Simulation summary

* TiSi2 (space group Cmcm), C49 structure, axes a < c < b, in shear on (010) along [100], other stresses relaxed: r2SCAN (remark: not checked against measurements; in r2SCAN an instability sets in before the peak) engineering shear strain at the peak stress 21 %
* NiSi2 (space group No. 225), fluorite structure, (001)[100] shear, other stress components relaxed: r2SCAN (remark: not checked against measurements) engineering shear strain at the peak stress 24.5 %
* PtAl2 (space group No. 225), fluorite structure, (111)[1-10] shear, other stress components relaxed: r2SCAN (remark: not checked against measurements; in r2SCAN an instability sets in before the peak) engineering shear strain at the peak stress 11.4 %
* AuAl2 (space group Fm-3m), fluorite-type structure, in shear on (111) along [11-2], other stresses relaxed: r2SCAN (remark: not checked against measurements; in r2SCAN an instability sets in before the peak) engineering shear strain at the peak stress 24.5 %
* Mo2C (space group No. 60), isotypic with ζ-Fe2N, a < c < b, shear on (100) toward [001], fully relaxed except for the applied shear: PBEsol (remark: not checked against measurements) engineering shear strain at the peak stress 17.5 %
* Mo3Al (space group No. 223), Cr3Si prototype, fully relaxed shear in the (001)[110] slip system: PBEsol (remark: not checked against measurements) engineering shear strain at the peak stress 31.5 %
* Ga2O3 (space group R-3c), corundum-type structure, in shear on (0001) along [1-100], other stresses relaxed: PBEsol (remark: not checked against measurements) engineering shear strain at the peak stress 21 %
* RhSi (space group P213), B20 structure, in shear on (001) along [110], other stresses relaxed: PBEsol (remark: not checked against measurements) engineering shear strain at the peak stress 21 %
* RuO2 (space group No. 136), rutile-type structure, shear on (001) along [010], other stresses relaxed: RPBE (remark: not checked against measurements) engineering shear strain at the peak stress 36 %
* TaN (space group No. 189), ε structure, shear loading along [2-1-10] on (01-10), remaining stress components relaxed to zero: r2SCAN (remark: not checked against measurements) engineering shear strain at the peak stress 25.6 %
* Ti2AlC (space group No. 194), Mₙ₊₁AXₙ structure, (0001) plane sheared along [2-1-10], remaining stresses relaxed to zero: RPBE (remark: not checked against measurements) engineering shear strain at the peak stress 14 %
* Si (space group P63/mmc), hexagonal-diamond structure, in shear on (0001) along [2-1-10], other stresses relaxed: RPBE (remark: not checked against measurements) engineering shear strain at the peak stress 24.5 %
* SrF2 (space group No. 225), fluorite structure, (001)[110] shear, other stress components relaxed: r2SCAN (remark: not checked against measurements; in r2SCAN an instability sets in before the peak) engineering shear strain at the peak stress 28 %